Crystal	Space group	Theory	Result
Pt2HfGe	P63/mmc	r2SCAN	density 15.56 g/cc; cohesive energy Ec 6.29 eV atom⁻¹; D(EF) 0.68 per eV per atom
Pb4MnS5	Pmmn	r2SCAN	net spin moment 0.0 μB/atom